Simulation summary

rev-vdW-DF2 on r2SCAN+rVV10 geometries predicts that the reaction Si-Si + H2 → Si-H + H-Si of one molecule with one Si-Si bond in Si52N56H16 model of Si-rich a-SiN:H with 13% hydrogen content (lowest found in a search over such bonds) (remark: barely checked against measurements; the glass is a bond-switching model; probably about 0.2 eV too low, to judge by coupled cluster on molecules) has a TS energy (relative to the isolated molecule and bare glass) of 1.46 eV.